Simulation summary

With MACE-MPA-0 (machine-learned potential), we obtain for the (001) surface plane of tetragonal Ca4In2O (I4_1/amd, #141) (13.7-Å-thick slab) a surface energy σ of 0.58 J m-2. Calculations on the (001) surface of NbW2Mo8 (C2/m) (11.9 Å film) with DFT-r2SCAN yield a surface energy σ of 3.49 J m-2. With HISS, we obtain for the (10-10) surface plane of rhombohedral K5LiSb2 (R-3m, #166) (5.1-Å-thick slab) (remark: doubtful: it includes the strain energy of another functional's geometry) a surface energy σ of 0.24 J m-2. Calculations on the (11-20) surface plane of rhombohedral Sc2SbTe (R-3m, #166) (8.2-Å-thick slab) with DFT (LDA) (remark: doubtful: it includes the strain energy of another functional's geometry) yield a surface energy σ of 1.06 J m-2. Calculations on the (110) surface plane of orthorhombic PbBrI (Pnma, #62) (10.0-Å-thick slab) with HSEsol (remark: doubtful: it includes the strain energy of another functional's geometry) yield a surface energy σ of 0.20 J m-2. Calculations on the (100) surface plane of tetragonal Mg2Ag2In (P4/mbm, #127) (7.5-Å-thick slab) with HISS (remark: doubtful: it includes the strain energy of another functional's geometry) yield a surface energy σ of 0.86 J m-2. With DFT-r2SCAN, we obtain for the (100) surface plane of monoclinic Mn2Fe3Ni2 (C2/m, #12) (9.9-Å-thick slab) (remark: not the ground state; doubtful: it includes the strain energy of another functional's geometry) a surface energy σ of 1.83 J m-2. Calculations on the (0001) surface of Ag3Zn3In (P63/m) (11.6 Å film) with rev-vdW-DF2 (remark: doubtful: it includes the strain energy of another functional's geometry) yield a surface energy σ of 0.82 J m-2. Calculations on the (101) surface plane of tetragonal V2Pt3Zn (P4/mmm, #123) (10.6-Å-thick slab) with DFT-r2SCAN (remark: doubtful: it includes the strain energy of another functional's geometry) yield a surface energy σ of 2.24 J m-2. With DFT-r2SCAN, we obtain for the (11-20) surface of RuRh2 (P-3m1) (4.0 Å film) a surface energy σ of 2.70 J m-2. Calculations on the (110) surface plane of monoclinic Ti6C5 (C2/m, #12) (8.7-Å-thick slab) with vdW-DF3-opt1 (remark: doubtful: it includes the strain energy of another functional's geometry) yield a surface energy σ of 3.03 J m-2. With EAM (force field), we obtain for the (100) surface plane of orthorhombic TaNi5 (Cmmm, #65) (5.4-Å-thick slab) a surface energy σ of 2.02 J m-2. With SevenNet-0 (machine-learned potential), we obtain for the (101) surface plane of tetragonal MgPt5Zn4 (P4/mmm, #123) (8.5-Å-thick slab) a surface energy σ of 1.55 J m-2. With DFT-HSE06, we obtain for the (010) surface of Ba2SbSnP (P21/m) (6.9 Å film) a surface energy σ of 0.46 J m-2. Calculations on the (11-20) surface plane of rhombohedral GaAlP2 (R-3m, #166) (7.7-Å-thick slab) with DFT-HSE06 yield a surface energy σ of 0.95 J m-2. Calculations on the (100) surface of KAgF3 (Pnma) (12.3 Å film) with r²SCAN-L (remark: doubtful: it includes the strain energy of another functional's geometry) yield a surface energy σ of 0.30 J m-2.